Formula, Symmetry, System, Theory, Result
Mg-Sc-Ag compound Mg3ScAg4, #229, -, GGA-PBE, heat of formation -0.2 eV atom⁻¹
Ti4Al2CN, P-3m1, "(10-10) surface, 7.9 Å film", MACE-MPA-0 (machine-learned potential), surface formation energy 2.5 J/m^2